{"compound": "gaseous Ru(OAc)3⁺", "system": "triplet, cation of: tris(acetato)ruthenium", "method": "ωB97M-V//ωB97X-D3(BJ)", "remark": "the singlet is spin-contaminated, so the true gap is probably about twice this", "singlet–triplet electronic energy gap (ES − ET) [eV]": 0.35}
{"compound": "BaAu₂", "space_group": "P6/mmm", "system": "at the r2SCAN equilibrium geometry", "method": "HSE06 + Boltzmann transport with a constant mean free path", "remark": "not checked against measurements", "[ρ(B) − ρ(0)]/ρ(0) (orbital, B ⊥ J, mean of three axes, Bλ = 100 T nm) [%]": 1.2, "[ρ(B) − ρ(0)]/ρ(0) (orbital, B ⊥ J, mean of three axes, Bλ = 1000 T nm) [%]": 42, "relative resistivity change from orbital motion in a longitudinal magnetic field, averaged over three axes at Bℓ = 100 T nm [%]": 0.79, "relative resistivity change from orbital motion in a longitudinal magnetic field, averaged over three axes at Bℓ = 1000 T nm [%]": 12}
{"compound": "bare cubic TaN(100), distorted", "system": "surface Ta atom (bonded to 5 N, and to O of the adsorbate; 0.5 Å below the adsorbate-free surface's top heavy atom) beside reacted H2O (split into OH (on Ta) and H (on N)), coverage 0.65 per nm²", "method": "PBEsol ΔSCF on r2SCAN+rVV10 geometries", "remark": "its lab check passed, but had no case like this; the thin slab distorts; the surface is metastable, as it has a lower form; the slab is probably too thin, so it may be 0.4 eV off; its calibration, in a metal, may not carry over; other products may be lower", "Fermi-referenced Ta 4f7/2 XPS binding energy calibrated to a single measured peak [eV]": 24.23}
{"compound": "isolated slab with 5 metal-atom layers built from bulk non-polar Pbcn ZrO₂ in the (111) orientation", "system": "planes indexed using lattice constants 5.0, 5.6, 5.2 Å, surface oxygen replaced by NH, 2 on each face of the 48 Å² cell", "method": "r2SCAN+rVV10", "remark": "not checked against measurements; the Pbcn crystal isn't quite a minimum; it may have no barrier to the lower form; only metastable", "mean effective coordination number CN_eff for cation plane 1 from the top surface and its counterpart from the bottom surface": 4.7, "mean effective coordination number CN_eff for cation plane 2 from the top surface and its counterpart from the bottom surface": 5.7, "mean effective coordination number CN_eff for cation plane 3 from the top surface and its counterpart from the bottom surface": 5.7}
{"compound": "clean Ru(0001)", "system": "ordered monolayer of the alcohol C12H26O (R-OH → RO* + ½ H2, R = dodecyl), packing density 3.97 molecules/nm², 1 per supercell", "method": "rev-vdW-DF2", "remark": "this kind of calculation missed its lab check; such changes were mostly too negative", "work function change upon coating [eV]": -2.04}
{"compound": "GaAs", "system": "Ag(Ga), charge state -2, free-carrier scattering neglected, defect concentration 1 × 10²⁰ cm⁻³", "method": "PBEsol (partly with r2SCAN force constants) + T-matrix and Boltzmann transport", "remark": "the same calculation in r2SCAN missed its lab check on dopants that give free carriers; the defect's scattering is probably a little low", "LTC at 300 K with the defect modelled solely by changes in interatomic force constants [W m⁻¹ K⁻¹]": 23.2}
{"compound": "a regular O atom near the interface of amorphous SiO2 on amorphous InGaZnO4 (model 2)", "system": "4.4 Å into the amorphous InGaZnO4 from interface 2, total charge +1, reaction: O-H → H on another O, sought towards the channel's middle", "method": "HISS + transition-state theory with a kT/h prefactor", "remark": "one path at one site in one model; not checked against measurements", "lg(kf/s⁻¹), ZPE-corrected, at 125 °C": 2.3, "lg(kf/s⁻¹), ZPE-corrected, at 400 °C": 6.9}
{"compound": "quartz (SiO₂)", "space_group": "P3₂21", "system": "Hg(Si), charge-state-specific ground-state geometry", "method": "HSEsol", "remark": "a doubtful state; depends on the cell's size; not checked against measurements", "P_min (q = 0), lowest principal value of the elastic dipole tensor Pij (P > 0 for expansion) [eV]": -7.8, "second-largest principal component of the elastic dipole tensor for charge state 0 (positive if the defect expands the lattice) [eV]": 10.7, "largest principal value of the elastic dipole tensor in charge state 0 (positive for lattice expansion) [eV]": 20.8}
{"compound": "Pb-doped, O-deficient tetragonal ZrO₂ (P42/nmc) with Pb on 3.12% of cation sites and compensating vacancies on 1.56% of O sites", "system": "zero stress, one Zr₃₁PbO₆₃ special quasirandom structure (SQS)", "method": "r2SCAN+rVV10", "remark": "this method missed its lab check; functionals disagree widely", "direction-averaged clamped-strain static permittivity": 52.6, "lowest principal static κ at fixed strain": 19.7, "intermediate principal value of the clamped static dielectric tensor": 69.0, "largest principal static dielectric constant at fixed strain": 69.1}
{"compound": "amorphous AlOF", "system": "reaction Al(C2H5)* + F* + Zn(C2H5)2(g) → Al(C2H5)2* + ZnF(C2H5)(g) at a top Al atom (originally bonded to 4 F and 2 O), in a rebuilt form of the surface, 1.39 nm² cell", "method": "r2SCAN+rVV10", "remark": "not checked against measurements; a state may be metastable; one site of one small amorphous model", "ΔE_uptake of the ligand [eV]": 1.73}
{"compound": "α-Al₂O₃", "system": "Nb(Al), charge state +2, free-carrier scattering neglected, defect concentration 1 × 10²⁰ cm⁻³", "method": "HSE06 (partly with r2SCAN force constants) + T-matrix and Boltzmann transport", "remark": "the same calculation in r2SCAN missed its lab check on dopants that give free carriers; the defect's scattering is probably a little low", "avg. phonon-defect scattering rate (ΔIFC only, f = 2 THz) [ns⁻¹]": 0.53, "avg. phonon-defect scattering rate (ΔIFC only, f = 3 THz) [ns⁻¹]": 3.0, "avg. phonon-defect scattering rate (ΔIFC only, f = 4 THz) [ns⁻¹]": 12, "avg. phonon-defect scattering rate (ΔIFC only, f = 6 THz) [ns⁻¹]": 150, "avg. phonon-defect scattering rate (ΔIFC only, f = 8 THz) [ns⁻¹]": 150, "avg. phonon-defect scattering rate (ΔIFC only, f = 12 THz) [ns⁻¹]": 170}
{"compound": "In–N oxidation by H₂O₂(aq) in InN modeled as the In(OH)₂(H₂O)-NH₂ cluster", "system": "extra explicit H2O: 3, etchant: 1 mol/L, reaction type: multistep oxidation", "method": "ωB97M-V/C-PCM//B3LYP-D4", "remark": "this method missed its lab check; probably too high, as this functional overestimates saddles with a long O-O bond; the metal has fewer neighbors than in many solids, so may react far more easily than its film; the metal may hold too few waters; ωB97M-V's barriers on metals are below measured ones", "largest free energy barrier at 25 °C measured from the reactants or any preceding minimum [kJ mol⁻¹]": 146.5, "log₁₀(k_TST/s⁻¹) per bond (25 °C, [etchant] = 1 M)": -12.9}
{"compound": "low-density a-InGaZnO₄ (ρ = 5.24 g/cm³)", "system": "O atom (bonded to 2 In and 2 Zn; 3.73 Å from the defect) at interstitial H (charge -1; as a hydroxyl; nearest metals In at 2.6 Å, In at 2.6 Å, Ga at 2.7 Å, Ga at 2.8 Å and In at 2.8 Å)", "method": "r2SCAN", "remark": "such values missed their lab check; a learned potential made the glass; metals trap two of the electrons, and in HSE06 such forms are almost never as stable as charge +1; the sign means little, as η is near 1", "oxygen-17 quadrupolar coupling C_Q [MHz]": 3.28, "EFG tensor asymmetry": 0.92}
{"compound": "alpha-AlF₃", "system": "As(Al)", "method": "DD-RSH-CAM", "zero-phonon transition energy for hole capture by the q = -1 defect [eV]": 11.93, "reorganisation energy λ for hole capture by a centre of charge -1 [eV]": 2.78, "average phonon energy for hole capture in charge state -1 [meV]": 55, "lower limit on the Huang–Rhys factor for hole capture by a center of charge -1": 50.7, "classical hole capture barrier (q = -1) [eV]": 7.53, "PL peak position for radiative hole capture by the -1 charge state [eV]": 9.15}
{"compound": "RuAl", "space_group": "Pm-3m", "system": "random distribution of interstitial carbon, c = 2.8/100 per lattice site", "method": "PBEsol", "typical spacing from one carbon atom to the closest other carbon atom [angstrom]": 5.45, "typical nearest-neighbor distance from C to Al [angstrom]": 1.93, "typical nearest-neighbor distance from C to Ru [angstrom]": 2.02, "typical spacing from one aluminum atom to the closest other aluminum atom [angstrom]": 2.94, "typical nearest-neighbor distance from Al to Ru [angstrom]": 2.56, "typical spacing from one ruthenium atom to the closest other ruthenium atom [angstrom]": 2.93}
{"compound": "free-standing (100) slab of tetragonal (P42/nmc) Hf₀.₅Zr₀.₅O₂ with 8 cation layers", "system": "Miller indices referred to a 3.6 × 3.6 × 5.2 Å cell, alternating Hf and Zr planes, 4 H₂O adsorbed per 37 Å² cell on each surface", "method": "r2SCAN+rVV10", "remark": "not checked against measurements", "mean cation q_Bader (cation layer 1 from the surface, two-face average) [e]": 2.66, "mean cation q_Bader (cation layer 2 from the surface, two-face average) [e]": 2.69, "mean cation q_Bader (cation layer 3 from the surface, two-face average) [e]": 2.68, "mean cation q_Bader (cation layer 4 from the surface, two-face average) [e]": 2.68}
{"compound": "gaseous InH(OMe)", "system": "name: hydrido(methoxo)indium", "method": "ωB97M-V//ωB97X-D3(BJ)", "contribution of indium 5p atomic orbitals to the molecular orbital that loses an electron on vertical ionization [%]": 32, "contribution of indium 5s atomic orbitals to the molecular orbital that loses an electron on vertical ionization [%]": 31, "contribution of hydrogen 1s atomic orbitals to the molecular orbital that loses an electron on vertical ionization [%]": 16, "contribution of oxygen 2p atomic orbitals to the molecular orbital that loses an electron on vertical ionization [%]": 14, "contribution from outside the free atoms' occupied shells to the orbital emptied by vertical ionisation [%]": 7, "RMS radius of the orbital vacated by vertical ionization [angstrom]": 1.9}
{"compound": "gaseous NbH(SiH3)Cp(CO)3", "method": "ωB97X-D3(BJ)", "molecular dipole moment [D]": 4.28}
{"compound": "amorphous In-Ga-Zn oxide (In:Ga:Zn = 1:3:2)", "system": "O atom (bonded to 1 In, 1 Ga and 1 Zn at 1.83 to 2.16 Å), defect-free, quenched sample 2", "method": "LAK on r2SCAN geometries", "remark": "such values missed their lab check; a learned potential made the glass", "oxygen-17 quadrupolar coupling C_Q [MHz]": 4.40}
{"compound": "gaseous Ru(PhEt)(dmbd)", "system": "name: (2,3-dimethylbutadiene)(ethylbenzene)ruthenium", "method": "binary-encounter-Bethe (BEB) theory on Hartree-Fock orbitals with an ωB97M-V threshold", "remark": "not checked against measurements; Hartree-Fock's electronic state may differ from DFT's", "rate coefficient for ionization by electron impact (Maxwell–Boltzmann distribution, k_BT_e = 2 eV) [m³/s]": 2e-15, "rate coefficient for ionization by electron impact (Maxwell–Boltzmann distribution, k_BT_e = 3 eV) [m³/s]": 1.1e-14, "rate coefficient for ionization by electron impact (Maxwell–Boltzmann distribution, k_BT_e = 5 eV) [m³/s]": 5.9e-14, "rate coefficient for ionization by electron impact (Maxwell–Boltzmann distribution, k_BT_e = 10 eV) [m³/s]": 2.8e-13}
{"compound": "pair of neutral Ag and Cd atoms in vacuum", "system": "lowest state found, impact parameter b = 0, vs. Ecm", "method": "scalar-relativistic LDA", "remark": "not checked against measurements", "minimum interatomic separation R_min in a collision at 1 eV [angstrom]": 2.066, "minimum interatomic separation R_min in a collision at 3 eV [angstrom]": 1.933, "minimum interatomic separation R_min in a collision at 10 eV [angstrom]": 1.722, "minimum interatomic separation R_min in a collision at 30 eV [angstrom]": 1.492, "minimum interatomic separation R_min in a collision at 100 eV [angstrom]": 1.217, "minimum interatomic separation R_min in a collision at 300 eV [angstrom]": 0.957}
{"compound": "Ga on Hf's site near the interface of amorphous HfO2 on amorphous InGaZn4O7", "system": "6.1 Å into the amorphous HfO2 from interface 1, at a site bonded to 7 O", "method": "HSE06", "remark": "one site in one model; includes a wider rearrangement of the stack; this method missed its lab check", "effective Hubbard correlation energy U of the defect at charge 0 [eV]": -0.82}
{"compound": "gaseous Zn(O2CH)2", "system": "name: bis(formato)zinc", "method": "ωB97M-V//ωB97X-D3(BJ)", "Zn 4s AO contribution to the excess-electron MO (rearranged anion) [%]": 59, "O 2p AO contribution to the excess-electron MO (rearranged anion) [%]": 16, "attached-electron orbital fraction outside the space of occupied free-atom shells at the rearranged anion geometry [%]": 20, "rms radius of the added electron's orbital after rearrangement of the anion [angstrom]": 1.9}
{"compound": "Ge", "space_group": "Fd-3m", "system": "in compression along [111], other stresses relaxed", "method": "r2SCAN", "true stress in compression at 0.8% strain [GPa]": 1.20, "true stress in compression at 2% strain [GPa]": 3.09, "true stress in compression at 4% strain [GPa]": 6.39, "true stress in compression at 6% strain [GPa]": 9.64, "true stress in compression at 8% strain [GPa]": 12.6, "true stress in compression at 10% strain [GPa]": 15.6}